Compound	Symmetry	Case	Theory	Remark	Result
TaC	Fm-3m	dissolved Pt, rich limits set by the pure elements or spontaneous vacancies, ignoring other compounds	optB86b-vdW on r2SCAN geometries	the same calculation in r2SCAN missed its lab check	equilibrium activation energy of diffusion by C vacancies, from its most stable site (Ta-rich) 3.24 eV; equilibrium activation energy of diffusion by C vacancies, from its most stable site (C-rich) 3.98 eV
TiC	Fm-3m	dissolved Ru, rich limits set by the pure elements or spontaneous vacancies, ignoring other compounds	r²SCAN	this method missed its lab check	equilibrium activation energy of diffusion by C vacancies, from its most stable site (Ti-rich) 5.10 eV; equilibrium activation energy of diffusion by C vacancies, from its most stable site (C-rich) 7.50 eV
tungsten carbide	P6̄m2, no. 187	Ag impurity, chemical-potential range limited by precipitation of the pure elements or by vacancies forming spontaneously, without other compounds as competing phases	optB86b-vdW on r2SCAN geometries	the same calculation in r2SCAN missed its lab check; this route is in doubt	equilibrium activation energy of diffusion by C vacancies, from its most stable site (W-rich) 8.69 eV; equilibrium activation energy of diffusion by C vacancies, from its most stable site (C-rich) 10.16 eV
hafnium monocarbide	Fm3̄m, no. 225	Cu impurity, chemical-potential range limited by precipitation of the pure elements or by vacancies forming spontaneously, without other compounds as competing phases	optB86b-vdW on r2SCAN geometries	the same calculation in r2SCAN missed its lab check	equilibrium activation energy of diffusion by C vacancies, from its most stable site (Hf-rich) 3.31 eV; equilibrium activation energy of diffusion by C vacancies, from its most stable site (C-rich) 4.73 eV